a (100)-oriented AlC3La3 surface (space group Pmma) was studied in r²SCAN+D4, where its E_surf equals 1.29 J/m².
Within r²SCAN, a (211)-oriented As4MgSn2Zn surface (space group I-4) is found to have an E_surf of 0.69 J/m².
Within r²SCAN, a (021)-oriented O4SeSr surface (space group P21/c) is found to have an E_surf of 0.45 J/m².
Within r²SCAN+rVV10, a (0001)-oriented AlS surface (space group P63/mmc) is found to have an E_surf of 0.12 J/m².
a (001)-oriented O7Si2Sr3 surface (space group I4/mmm) was studied in r²SCAN, where its E_surf equals 0.58 J/m².
a (10-10)-oriented C3TlZr4 surface (space group P63/mmc) was studied in r²SCAN, where its E_surf equals 1.95 J/m².
Within r²SCAN, a (211)-oriented Au2MgTh surface (space group Fm-3m) is found to have an E_surf of 1.20 J/m².
Within r²SCAN, a (001)-oriented La5Si4 surface (space group P41212) is found to have an E_surf of 0.91 J/m².
a (0001)-oriented Ni3Pt4 surface (space group R3) was studied in GGA-PBEsol, where its E_surf equals 1.94 J/m².
Within r²SCAN, the (11-20) surface of Nb2Co3Ge (space group P63/mmc) is found to have an E_surf of 2.38 J/m².
a (121)-oriented Co11Ge5Mn4 surface (space group I4/m) was studied in r²SCAN, where its E_surf equals 2.15 J/m².
Within r²SCAN, a (201)-oriented DyPdSn surface (space group Pnma) is found to have an E_surf of 1.23 J/m².